First-principles data

compound  space group  method  density of states within about 0.2 eV of the Fermi energy [states/eV per atom]  average band velocity magnitude at E_F [10⁵ m/s]
MgLaYAl intermetallic  No. 216  rev-vdW-DF2  0.696  2.928